Simulation summary

r2SCAN ΔSCF gives the (Bi_{Si} + Se_{Si}) complex in diamond cubic Si in Fd-3m, #227 (charge +1, atom: Se with 3 Si at 2.41 Å and 1 Bi at 3.21 Å, part of the defect) (remark: such values missed their lab check, which had only other elements; one k-point can split like atoms by about 0.3 eV; less sure, as charge may have moved towards the hole) a ΔEB(Se 3d) relative to Se_Si (q = 0) of 0.10 eV and a final-state contribution to the Se 3d core-level shift relative to Se on the Si site in charge state 0 of 0.13 eV. r2SCAN+rVV10 predicts that the etch step *ZrCl2 + HCl(g) → *ZrCl2-Cl + H (on 1 O), where Cl is shared with Zr (HCl splitting its H-Cl bond; once the site has reacted with 2 HCl) on bare monoclinic ZrO2(001) (1.07 nm² cell) (remark: the surface is metastable, as it has a lower form) has a newly formed Zr–Cl bond distance in the product state of 2.79 Å. r2SCAN+rVV10 predicts that the etch step (*N)2(*NH)SiBr + HF(g) + H2O(g) → (*N)2SiBrF···*NH2 + H2O(g) (HF adding across the Si-N back bond (to *NH), with H2O as the proton's relay) on β-Si₃N₄(0001) with surface group densities of 6.0 nm⁻² for NH₂ and 6.0 nm⁻² for NH (1.50 nm² slab model) (remark: this method missed its lab check on barriers; a proton is already shared or passed in the adsorbed state) has an activation barrier relative to the adsorbed reactants of 1.85 eV. TASK on r2SCAN+rVV10 geometries gives an orthorhombic (Pca2_1) Hf₀.₅Zr₀.₅O₂(001) ferroelectric capacitor with Ti(0001) electrodes at zero bias (cation-ordered monodomain film of 8 cation layers, hcp Ti electrodes strained to the film lattice, sharp interfaces, P relative to cubic fluorite) (remark: the same calculation in r2SCAN+rVV10 missed its lab check; includes any change in the interface's bonding) a Φn(P away from electrode) − Φn(P toward electrode) of 0.54 eV. r2SCAN+rVV10 gives antipolar orthorhombic (Pbca) Hf0.75Zr0.25O2 with Gd on 12.5% of the cation sites and compensating vacancies on 3.12% of the O sites (stress-free, one quasi-random Hf21Zr7Gd4O62 cell) an effective coordination number of O of 3.4 and a mean interatomic distance from O to its bonded neighbors of 2.143 Å. r2SCAN+rVV10 predicts that polar orthorhombic HfO₂ (space group Pca2_1) with 6.25% of the cations replaced by Si and 6.25% by Sn (zero stress, single Hf₂₈Si₂Sn₂O₆₄ SQS, single domain, axis 1 ∥ long axis, axis 3 ∥ P (fluorite reference)) (remark: the polar phase is strongly distorted) has a piezoelectric tensor component e33 at fixed internal coordinates of 0.40 C m⁻², an e33 (internal-strain contribution) of -2.77 C m⁻² and a clamped-ion C33 of 468 GPa. HSE06 ΔSCF gives an O atom (bonded to 4 Al at 1.77 to 2.14 Å; 2.0 Å from the defect's centre; 2.6 Å into the amorphous Al2O3 from the interface at the C face (000-1) of 4H-SiC) at an O vacancy (charge 0; 2.1 Å into the amorphous Al2O3 from the interface at the C face (000-1) of 4H-SiC) in a stack of Al₂O₃ film on (0001)-oriented 4H-SiC (remark: atoms' shifts narrowly missed their lab check; one small model of the interface) a defect-induced shift in the O 1s binding energy of the same atom of 0.74 eV. r²SCAN predicts that Mg on Ga's site next to a vacancy of Ga in zinc-blende GaP in F-43m (charge -2) (remark: such values missed their lab check, which had only other elements; one k-point can split like atoms by about 0.3 eV) has an average change in gallium 2p binding energy from its perfect-crystal value for 2 atoms 4.2 Å from the defect center (initial-state approximation) of -0.77 eV, an initial-state P 2p core-level shift ΔEB with respect to the perfect crystal for the atom at 4.2 Å from the defect centre of -0.86 eV, an initial-state Ga 2p core-level shift ΔEB with respect to the perfect crystal for the atom at 4.8 Å from the defect centre of -0.76 eV and an initial-state Ga 2p core-level shift ΔEB with respect to the perfect crystal for the atom at 5.2 Å from the defect centre of 0.32 eV. r²SCAN predicts that an H on metal at an O vacancy holding two H (charge 0) in non-crystalline In-Zn oxide of metal composition In:Zn = 1:3 (remark: such values missed their lab check, which had only other elements; a learned potential made the glass; some sites include a lasting rearrangement of the glass) has an avg. absolute ²H QCC (C_Q, 14 sites) of 0.060 MHz, an unsigned quadrupolar coupling C_Q of the ²H nucleus, lowest value among 14 sites of 0.030 MHz, a largest ²H NMR quadrupolar coupling magnitude C_Q in a set of 14 sites of 0.076 MHz, a SD (1σ) of abs(C_Q) for ²H over 14 sites of 0.014 MHz, a ⟨abs(C_Q)⟩ of ²H over 4 sites bonded to 1 In and 1 Zn of 0.066 MHz and a size of the quadrupole coupling C_Q of ²H, mean over the 6 sites where it's bonded to 2 Zn of 0.057 MHz. HISS gives In substituting for Hf near the a-HfO₂/a-InGaZn₄O₇ interface (0.6 Å from interface 2 in a-HfO₂, coordinated by 7 O) (remark: one site in one model; involves a charge at which the stack's own anions bond to each other; not converged with the cell's size; the same calculation in HSE06 missed its lab check) a defect level (+1/-1) above EV of a-InGaZn₄O₇ of 1.96 eV. ωB97X-D3(BJ) gives the proton-transfer transition state of the gas-phase ligand exchange Co(CH₂CHCH₂)(CO)₃ + CH₃CH(CH₃)OH → Co(CH₃CH(CH₃)O)(CO)₃ + CH₃CHCH₂ (singlet reaction channel) an imaginary-mode wavenumber (magnitude) of 1403 1/cm and a Hirshfeld charge of the first reactant fragment of 0.00 e. r2SCAN+rVV10 predicts that the reaction Hf-O + CH3OH → Hf-OCH3 + H-O of one molecule with one Hf-O bond in HfSiO₄ glass (mean value for 3 representative bonds) (remark: barely checked against measurements; a learned potential made the glass; probably about 0.2 eV too low, to judge by coupled cluster on molecules; the search is unsure in glasses with a metal; at some sites the attacked bond doesn't fully break) has a transition-state energy relative to the gas-phase molecule and pristine glass of 1.35 eV.